Simulation summary

Na2Mn2VSe6 (#12) was studied in r²SCAN, where its ΔH_f equals -0.98 eV/atom.